| crystal | case | method | remark | result |
|---|---|---|---|---|
| thermal ALD growth of Ir on Ir(111) with [Ir(η⁵-C5H4Me)(η⁴-1,5-C8H12)] in the first half-cycle and O$_{3}$ in the second | doses: 10 Pa for 2 s then 100 Pa for 10 s, with 5 s purges, cod: 1,5-cyclooctadiene | a mean-field microkinetic model on rev-vdW-DF2 (worse than guessing on published processes) | this model missed its lab check; the model has no sink for the precursor's carbon, so any that stays limits growth; saturation is unsure, as dense layers rebuild the surface; etching; that may be false, as this functional puts deposition too far uphill; etching may be this functional's error | net GPC (Ir, 400 °C) -0.44 atoms/nm² |
| thermal IrSi ALD on IrSi(011) (Si termination, b < a < c) with IrF$_{6}$ precursor followed by SiH$_{3}$N(CH$_{3}$)$_{2}$ co-reactant | doses: 10 Pa for 2 s then 100 Pa for 10 s, with 5 s purges | a mean-field microkinetic model on r²SCAN+rVV10//rev-vdW-DF2 (worse than guessing on published processes) | this model missed its lab check; some by-products' volatility is assumed; saturation is unsure, as dense layers rebuild the surface; self-limited growth, off the film's composition, with solid C favoured; the amount may depend on the film's assumed reach | net GPC (Ir, 400 °C) 17 atoms/nm²; net GPC (Si, 400 °C) 28 atoms/nm² |